First-principles data

Calculations on SiMe3(NHSiMe3) adsorbed on Si0.5Ge0.5(100)-(2×1), with one H on each dimer atom (coverage 0.82 per nm², intact) with r²SCAN+rVV10 (remark: one random arrangement of the alloy) yield a shortest non-bonded adsorbate N to surface H distance of 2.65 Å.
With r²SCAN+rVV10, we obtain for N2 adsorbed on H-terminated Si(111), with one H on each top Si atom (0.87 intact molecules per nm²) a shortest non-bonded adsorbate N to surface H distance of 3.03 Å and a largest adsorption-induced change in N-N bond length of 0.001 Å.
With r²SCAN+rVV10, we obtain for NH3/diamond(111) with 1 ML of H atop the surface C atoms (1.14 intact molecules per nm²) a shortest non-bonded adsorbate N to surface H distance of 2.70 Å and a largest N-H bond length change upon adsorption of 0.001 Å.
Calculations on N2O on NH-terminated θ-TaN(0001), a complete NH layer occupying the next N sites (1.12 intact molecules per nm²) with r²SCAN+rVV10 (remark: an idealized termination; at best metastable, as a reacted form is lower in r2SCAN+rVV10) yield a shortest non-bonded adsorbate N to surface H distance of 2.44 Å, a largest N-O bond length change upon adsorption of 0.001 Å and a largest adsorption-induced change in N-N bond length of 0.000 Å.